Formula, Space group, Functional, Remark, Energy relative to the composition-weighted average of Hf3ZrO8 and ZrTi3O8 in their I-42m forms [meV/atom]
tetragonal ordered Hf0.5Zr0.25Ti0.25O2, "I-42m, no. 121", PBE, doubtful: the cell and its end members may not have kept one structure, -26.19